Simulation summary

| Crystal | System | Method | Remark | Result |
|---|---|---|---|---|
| excess argon atom in a-TaN | ensemble average over cells, no zero-point contribution | RPBE on rescaled r2SCAN geometries | not checked against measurements; a most stable site has a host atom moved to another place, and a lower one may have been missed; a learned potential made the glass | solution energy at the most stable site (per atom, from Ar gas) 4.03 eV |
| excess nitrogen atom in a-Ta75Si25 | single cell, most stable site, Ta neighbors at 2.11, 2.14, 2.15, 2.18, 2.22, 2.32 Å, ZPE not included | PBEsol on rescaled r2SCAN geometries | not checked against measurements; a learned potential made the glass | solution energy at the most stable site (per atom, from N2 gas) -3.23 eV |
| excess nitrogen atom in a-TiSi | in one cell, at the most stable site, with nearby atoms Si 1.86, Ti 2.00, Ti 2.09, Ti 2.14, Ti 2.17, Ti 2.45 Å away, without zero-point energy | RPBE on rescaled r2SCAN geometries | not checked against measurements; a learned potential made the glass | solution energy at the most stable site (per atom, from N2 gas) -1.42 eV |
| excess oxygen atom in a-Ta4N5 | in one cell, at the most stable site, with nearby atoms Ta 2.13, Ta 2.15, Ta 2.25, Ta 2.33, N 2.44 Å away, without zero-point energy | DFT-r2SCAN | not checked against measurements; a most stable site has a host atom moved to another place, and a lower one may have been missed; a learned potential made the glass | solution energy at the most stable site (per atom, from triplet O2 gas) -4.52 eV |